Calculated properties

We ran HSE06 on iron incorporated on the rhodium sublattice in Rh₆B₂Sn₃Bi₂ [P-62m, No. 189] (site fraction 1/12) and found that its near-Fermi-level density of states (DOS, window half-width ≈ 0.4 eV) is 0.306 states/eV per atom.
We ran PBEsol+DMFT on a neutral oxygen vacancy (next to 2 Li and 2 Nb) in Li₂TaNbO₆ [Pmm2, No. 25] (cell size N_atoms = 40) and found that its maximum PM-phase persistent d-shell moment is 0.286 μB and its largest instantaneous d-shell magnetic moment is 1.437 μB.
We ran HSE06 on antimony incorporated on the selenium sublattice (site 2 of 6) in BiAs₃Se₆ [P2₁/m, No. 11] (site fraction 1/24) (remark: doubtful) and found that its calculated largest energy gap near the Fermi level is 0.856 eV.
We ran HSE06 on a neutral molybdenum vacancy in WMoRu₄Ir₂ [Amm2, No. 38] (pure-element reservoirs, 32-atom supercell) (remark: doubtful: it includes the strain energy of another functional's geometry) and found that its defect formation energy is 4.93 eV.
We ran r2SCAN on a (110)-oriented surface of β-cristobalite-type germanium dioxide [I-42d, No. 122] (5.4 Å thick) and found that its E_surf is 1.61 J/m^2.
We ran PBEsol on VMo₂ [P2₁/m, No. 11] and found that its softest optical mode frequency at q = 0 (negative if unstable) is 144.2 cm-1.
When arsenic incorporated on the tellurium sublattice (site 1 of 4) in a sheet of Sb₂STe₂ (site fraction 1/8) is calculated with r2SCAN (remark: doubtful), the workfunction is 5.62 eV.
We ran AK13 on neutral fluorine at an interstitial site in ordered Mg₀.₅Zn₀.₅O [P2/m, No. 10] (cell size N_atoms = 32) (remark: doubtful) and found that its net spin magnetic moment per cell is 0.498 μB and its largest atomic spin magnetic moment is 0.216 μB.
We ran r2SCAN on a (010)-oriented surface of La₂OS₂ [Cmc2₁, No. 36] (22.9 Å thick) and found that its calculated lowest direct bandgap is 2.451 eV.
We ran HSE12s on 4Ha-tantalum diselenide and found that its near-Fermi-level density of states (DOS, window half-width ≈ 0.4 eV) is 0.569 states/eV per atom.
When ZrTa₂Si₂ [P4/mbm, No. 127] is calculated with PBEsol (remark: without LO-TO splitting), the highest-frequency Γ mode without LO–TO splitting is 459 cm-1.
We ran HSE12s on a (100)-oriented surface of LaPdGe₂Si [I4mm, No. 107] (8.9 Å thick) and found that its near-Fermi-level density of states (DOS, window half-width ≈ 0.2 eV) is 0.261 states/eV per atom.